Calculated properties

fluorinated α-Al2O3 (0001) surface with an F coverage of 10.2 nm⁻², ligand transfer F* + AlCl2(CH3) → Cl* + AlFCl(CH3), which hands Cl to a top Al atom (originally bonded to 2 O and 2 F), 1.37 nm² supercell
functional: HSE06-D3(BJ)//r²SCAN+rVV10
remark: r2SCAN+rVV10 missed its lab check on barriers; a higher saddle may lie on the way; a lower path may exist; a more strongly bound state lies off this path; the starting site has a lower form
overall barrier including desorption (largest rise from any state to a later one): 1.61 eV

bare (11-20) face of AlN, reaction B(C2H5)3(g) → B(C2H5)2* + C2H5* (dissociative adsorption; B(C2H5)2 goes to the N atom and C2H5 to the Al atom) at two bonded surface atoms (bare Al and bare N), cell area 1.07 nm²
functional: r²SCAN+rVV10
remark: its k-points omit Γ, so the gap may be too wide
highest occupied level of the slab relative to the vacuum level before the reaction: -6.06 eV
lowest unoccupied eigenvalue of the slab prior to the step (E_vac = 0): -2.03 eV

zinc-blende ZnS(110) at 1 ML H2S (one per top Zn), a third of it split into SH and H, Al atom (in C2H6Al; bonded to 2 C, and to 2 S of the surface) of the adsorbed product of the step S-H* + AlMe3 → S-AlMe2* + CH4, surface coverage 0.82 nm⁻²
functional: PBEsol ΔSCF on r²SCAN+rVV10 geometries
remark: its lab check passed, but had no case like this; the surface is metastable, as it has a lower form; its calibration, in a metal, may not carry over; the product may have lower forms
binding energy Eb of the aluminum 2p3/2 level with respect to the vacuum level of the surface without adsorbates (calibrated to one measured line): 77.80 eV

hydroxylated wurtzite ZnO(0001), with 5.6 bridging OH per nm², reaction O-H* + O-ZnCl* → (O)2Zn* + HCl (later ligand exchange; following O-H* + ZnCl2 → O-ZnCl* + HCl; the grafted Zn is bonded to one O and one OH of the surface), 1.08 nm² cell
functional: rev-vdW-DF2//r²SCAN+rVV10
remark: not checked against measurements; the polar slab has an unscreened field
energy of reaction including desorption of the gaseous product: 2.61 eV
ΔE (reaction, separated products, best site found): 2.55 eV
surface reaction energy before desorption of the gaseous product: 2.24 eV
energy required to desorb the gaseous product: 0.38 eV

a-InZnO (In:Zn = 1:5), Zn atom (bonded to 4 O; to 5 O without the defect; 3.19 Å from the defect) at interstitial H (charge -1; as a hydroxyl; nearest metals Zn at 2.4 Å, Zn at 2.4 Å, Zn at 2.5 Å, Zn at 2.6 Å and Zn at 2.6 Å)
functional: HSE06 on r²SCAN geometries
remark: such values missed their lab check; a learned potential made the glass; it may ionize in a larger cell; metals trap two of the electrons, and in HSE06 such forms are almost never as stable as charge +1; includes a lasting rearrangement of the glass
⁶⁷Zn quadrupolar coupling constant C_Q: -18.1 MHz

a-Al2O3/a-In3GaZn2O8 stack, added F atom (bonded to 2 Al at 1.78 to 1.87 Å with an angle of 132°; 1.8 Å into the amorphous Al2O3 from the interface) at an O vacancy with added F (charge +1; 1.8 Å into the amorphous Al2O3 from the interface) in a stack
functional: r²SCAN ΔSCF on HSE06 geometries
remark: atoms' shifts narrowly missed their lab check; one small model of the interface; includes a wider rearrangement of the stack
core-level F 1s binding energy (on a scale that puts the mean O 1s line of the amorphous Al2O3 at 531 eV, calibrated to one measured line of each element): 687.04 eV

WC (tungsten carbide) in P-6m2, Pt diffusing by the vacancy mechanism, on the C sublattice, in a pair with one C vacancy
functional: PBEsol on r²SCAN geometries
remark: not checked against measurements; the host rearranges differently round the pair and the lone vacancy
solute–vacancy binding energy (positive = attractive): 1.15 eV

a 6-layer stack of MoS2 in AbA BcB AbA BcB CaC BcB stacking, sites lettered from the bottom, anions in capitals
functional: DFT-LDA
remark: not checked against measurements
van der Waals gap between the facing atomic planes of layers 1 and 2 from the bottom: 2.888 Å
van der Waals gap between the facing atomic planes of layers 2 and 3 from the bottom: 2.899 Å
van der Waals gap between the facing atomic planes of layers 3 and 4 from the bottom: 2.901 Å
van der Waals gap between the facing atomic planes of layers 4 and 5 from the bottom: 2.897 Å
van der Waals gap between the facing atomic planes of layers 5 and 6 from the bottom: 2.888 Å